## trigonal AgPt₂Sr₆ (P-31m, no. 162)
r2SCAN meta-GGA results
elastic shear modulus: 10.9 GPa
Young's modulus of elasticity: 28.4 GPa
ν: 0.30
density: 4.74 g/cm3
modulus of hydrostatic compression: 24.2 GPa
universal elastic anisotropy (A_U): 0.02